First-principles data

## ClO⁻-mediated Ge–Ge bond oxidation of the Ge model cluster GeH(GeH₃)₂–GeH₃ in water, one-step oxidation, [etchant] = 1 M, 3 extra explicit H2O
ωB97M-V/C-PCM//B3LYP-D4 results
remark: this method missed its lab check; only the oxidant's O transfer was searched, and its Cl transfer may be much faster; ωB97M-V's barriers for Ge and SiGe are far above those from measured etch rates
activation free energy at 25 °C (largest rise from the reactants or any earlier minimum): 117.7 kJ/mol
log10 of the per-bond transition state theory rate in s⁻¹ at 25 °C in 1 M etchant: -7.8

## 2-atom Rh cluster on bare hexagonal La₂O₃(0001), lowest total energy among the structures sampled, no cluster-surface reaction
DFT-PBEsol results
remark: the same calculation in r2SCAN+rVV10 missed its lab check
energy per atom to break the cluster up completely into isolated adatoms on the surface: 0.48 eV
reaction energy for cluster(N) → cluster(N−1) + isolated adatom, all adsorbed: 0.95 eV
ΔE per atom relative to bulk metal: 3.09 eV
average energy per atom needed to remove all atoms of the cluster from the surface to vacuum as free atoms: 3.58 eV

## a-In–Ga–Zn–O with cation ratio In:Ga:Zn = 4:2:3, O atom (bonded to 2 In, 1 Ga and 1 Zn; 3.04 Å from the defect) at an O vacancy (charge 0; the missing O was bonded to 1 In, 1 Ga and 1 Zn; nearest metals Ga at 1.7 Å, Zn at 1.9 Å, In at 2.4 Å, Zn at 3.0 Å and Zn at 3.5 Å)
DFT-r2SCAN results
remark: not checked against measurements; a learned potential made the glass; with the core hole its sign may differ
initial-state O 1s core-level binding energy shift relative to the O average in the defect-free film: 0.18 eV
initial-state contribution to the O 1s binding energy shift, referenced to the same atom with no defect present: -0.01 eV

## amorphous In-Ga-Zn oxide (In:Ga:Zn = 2:1:3), Zn atom (bonded to 4 O; 3.78 Å from the defect) at an O vacancy holding one H (charge +1; as H on metal; the missing O was bonded to 1 In and 2 Zn; nearest metals Zn at 1.8 Å, In at 2.0 Å, Zn at 2.6 Å, Zn at 3.4 Å and Zn at 3.4 Å)
LAK on r2SCAN geometries results
remark: such values missed their lab check; a learned potential made the glass
⁶⁷Zn NMR quadrupolar coupling parameter C_Q: 26.2 MHz

## β-Si3N4(0001) with 6.0 Si-H and 6.0 NH per nm², etch step (*N)2(*NH)SiH + H2O(g) → (*N)(*NH)SiH(OH) + *NH (H2O breaking the Si-N back bond (to *N)), 1.50 nm² cell
rev-vdW-DF2//r2SCAN+rVV10 results
remark: r2SCAN+rVV10 missed its lab check on barriers
activation energy from the adsorbed state: 1.36 eV
energy of the transition state with respect to the infinitely separated reactants: 0.99 eV
activation energy of the reverse reaction: 0.31 eV
overall energy barrier (largest rise from any state to a later one): 1.36 eV

## Ru substituting for Cu at the (211) twin boundary in θ-CuAl2, 2.71 solute atoms per nm²
LAK + Landauer transport results
remark: the same calculation in r2SCAN missed its lab check on pure metals' clean boundaries; may include another fault beside the boundary; may not be converged
added area-specific resistance vs. the undoped boundary: 0.192 fΩ m²
resistance-area product: 1.14 fΩ m²
mean electron reflection probability: 51.5 %
Landauer–Büttiker conductance per unit area: 0.4521 ×10¹⁵ S/m²

## one O atom on free-standing graphene with a V6 pore formed by removing one hexagonal ring
rev-vdW-DF2 on r2SCAN+rVV10 geometries results
remark: barely checked against measurements; a lower site may be missing
Eb (most stable site, vs. free atom, positive when bound): 7.74 eV
energy relative to ½ O₂, at its deepest site: -4.67 eV
energy of the most stable site referenced to the pristine-sheet adatom: -5.56 eV

## α-cristobalite SiO₂(101) surface with 4.9 single silanol groups per nm², O atom (in C10H10O3Y; bonded to O and C; one of 2 alike) of the adsorbed product of the step O-Y(C5H5)2* + O3 → O-Y(C5H5)(C5H5O3)* (earlier: YCp3 binds at O-H and loses Cp as CpH), at a coverage of 0.61/nm²
r2SCAN ΔSCF on r2SCAN+rVV10 geometries results
remark: not checked against measurements; the product may have lower forms
initial-state contribution to the O 1s core-level shift relative to O bonded to O in gas-phase O₃: -1.12 eV